Simulation summary

Formula	Space group	System	Method	Result
AsGa2In2P3	P3m1, #156	(11-20) surface, 8.0 Å film	DFT-HSE06	γ_surf 0.51 J m-2
Cl6FeFr2Na	Fm-3m, #225	(1 1 0) surface, 14.6 Å film	DFT-HSE06	⟨dNN⟩ 2.679 Å; film thickness measured between the outermost atomic centers 14.44 Å; smallest interatomic separation 2.270 Å